First-principles data

crystal & symmetry & functional & n_max − n_min & index of refraction (n) \\
\hline
MgSn3Ge4Te8 & R3m & r2SCAN, of the electrons alone, at long wavelengths & 0.194 & 6.477 \\
monoclinic gallium vanadate (GaVO4) & P2/c & r2SCAN, of the electrons alone, at long wavelengths & 0.050 & 1.824 \\